First-principles data

Within r²SCAN, monoclinic ZrTiNi₂Sn₂ (space group Pm) is found to have an electrons per atom (filled shells, Sn 5s) of 1.4, a band centre from the valence band top (filled shells, Sn 5s) of -7.67 eV, an electrons per atom (filled shells, Sn 5p) of 3.2 and a band centre from the valence band top (filled shells, Sn 5p) of -2.53 eV.

tetragonal Ba₈RhPd₅ (space group I4̄) was studied in r²SCAN, where its electrons per atom (filled shells, Ba 5p) equals 6.0, its band centre from the Fermi level (filled shells, Ba 5p) equals -13.93 eV, its electrons per atom (filled shells, Rh 4d) equals 9.1, its band centre from the Fermi level (filled shells, Rh 4d) equals -1.40 eV, its electrons per atom (filled shells, Pd 4d) equals 9.7 and its band centre from the Fermi level (filled shells, Pd 4d) equals -2.59 eV.

rhombohedral PtRhTe₆ (space group R3̄) was studied in r²SCAN+rVV10, where its electrons per atom (filled shells, Te 5p) equals 4.0 and its band centre from the Fermi level (filled shells, Te 5p) equals -3.55 eV.

Within r²SCAN, TiRh4 (space group I4/m) is found to have an electrons per atom (filled shells, Ti 3d) of 2.7, a band centre from the Fermi level (filled shells, Ti 3d) of -2.48 eV, an electrons per atom (filled shells, Rh 4d) of 8.2 and a band centre from the Fermi level (filled shells, Rh 4d) of -2.97 eV.

tetragonal Cs₃Ge₂I₇ (space group I4/mmm) was studied in r²SCAN+rVV10, where its electrons per atom (filled shells, Cs 5p) equals 6.0, its band centre from the valence band top (filled shells, Cs 5p) equals -8.45 eV, its electrons per atom (filled shells, Ge 4s) equals 1.9, its band centre from the valence band top (filled shells, Ge 4s) equals -7.21 eV, its electrons per atom (filled shells, Ge 4p) equals 1.9 and its electrons per atom (filled shells, I 5p) equals 5.4.

Within r²SCAN+rVV10, trigonal RbSrBiBr₆ (space group P3̄1c) is found to have an electrons per atom (filled shells, Rb 4p) of 6.0, a band centre from the valence band top (filled shells, Rb 4p) of -8.99 eV, an electrons per atom (filled shells, Bi 6s) of 2.0, a band centre from the valence band top (filled shells, Bi 6s) of -9.03 eV, an electrons per atom (filled shells, Bi 6p) of 2.0 and an electrons per atom (filled shells, Br 4p) of 5.6.

rhombohedral NiMnI₄ (space group R3̄m) was studied in r²SCAN+U+rVV10, where its electrons per atom (filled shells, Ni 3d) equals 8.4, its band centre from the valence band top (filled shells, Ni 3d) equals -3.99 eV, its electrons per atom (filled shells, Mn 3d) equals 5.2, its band centre from the valence band top (filled shells, Mn 3d) equals -4.04 eV, its electrons per atom (filled shells, I 5p) equals 5.4 and its band centre from the valence band top (filled shells, I 5p) equals -2.25 eV.

Within r²SCAN, orthorhombic TlBeMnS₃ (space group Cmcm) is found to have an electrons per atom (filled shells, Tl 6s) of 1.8, a band centre from the valence band top (filled shells, Tl 6s) of -4.65 eV, an electrons per atom (filled shells, Tl 6p) of 0.8, an electrons per atom (filled shells, Mn 3d) of 5.2, a band centre from the valence band top (filled shells, Mn 3d) of -3.09 eV and an electrons per atom (filled shells, S 3p) of 4.7.

orthorhombic HfZr₁₄Nb (space group Amm2) was studied in r²SCAN, where its electrons per atom (filled shells, Hf 5d) equals 3.0, its band centre from the Fermi level (filled shells, Hf 5d) equals -1.69 eV, its electrons per atom (filled shells, Zr 4d) equals 3.1, its band centre from the Fermi level (filled shells, Zr 4d) equals -1.62 eV, its electrons per atom (filled shells, Nb 4d) equals 4.3 and its band centre from the Fermi level (filled shells, Nb 4d) equals -1.70 eV.

Within r²SCAN, rhombohedral Tb(HCO₂)₃ (space group R3m) is found to have an electrons per atom (filled shells, Tb 5d) of 1.2, a band centre from the valence band top (filled shells, Tb 5d) of -3.97 eV, an electrons per atom (filled shells, H 1s) of 0.8, a band centre from the valence band top (filled shells, H 1s) of -5.60 eV, an electrons per atom (filled shells, C 2p) of 2.0 and a band centre from the valence band top (filled shells, C 2p) of -5.86 eV.

LaAuAs (space group P63/mmc) was studied in r²SCAN, where its electrons per atom (filled shells, As 4s) equals 1.6, its band centre from the Fermi level (filled shells, As 4s) equals -11.44 eV, its electrons per atom (filled shells, As 4p) equals 3.8 and its band centre from the Fermi level (filled shells, As 4p) equals -3.30 eV.

Within r²SCAN, tetragonal Ag₂CuGeSe₄ (space group I4̄) is found to have an electrons per atom (filled shells, Ag 4d) of 9.8, a band centre from the Fermi level (filled shells, Ag 4d) of -3.56 eV, an electrons per atom (filled shells, Cu 3d) of 9.6, a band centre from the Fermi level (filled shells, Cu 3d) of -2.11 eV, an electrons per atom (filled shells, Ge 4s) of 1.3 and a band centre from the Fermi level (filled shells, Ge 4s) of -9.69 eV.

Within r²SCAN, Ti5Ru6Sb (space group Immm) is found to have an electrons per atom (filled shells, Ti 3d) of 2.7, a band centre from the Fermi level (filled shells, Ti 3d) of -3.13 eV, an electrons per atom (filled shells, Ru 4d) of 7.4, a band centre from the Fermi level (filled shells, Ru 4d) of -3.43 eV, an electrons per atom (filled shells, Sb 5s) of 1.4 and a band centre from the Fermi level (filled shells, Sb 5s) of -11.83 eV.

Within r²SCAN+rVV10, monoclinic Rb₃Pr₂HoTe₆ (space group C2/m) is found to have an electrons per atom (filled shells, Te 5p) of 4.8 and a band centre from the valence band top (filled shells, Te 5p) of -1.53 eV.

cubic TaRuOsAl (space group F4̄3m) was studied in r²SCAN, where its electrons per atom (filled shells, Al 3p) equals 2.3 and its band centre from the Fermi level (filled shells, Al 3p) equals -4.25 eV.

Within r²SCAN+U, triclinic Eu₂AmMoO₆ (space group P1̄) is found to have an electrons per atom (filled shells, Am 5f) of 6.2, a band centre from the Fermi level (filled shells, Am 5f) of -1.19 eV, an electrons per atom (filled shells, Mo 4d) of 3.8, a band centre from the Fermi level (filled shells, Mo 4d) of -4.40 eV, an electrons per atom (filled shells, O 2p) of 4.8 and a band centre from the Fermi level (filled shells, O 2p) of -4.32 eV.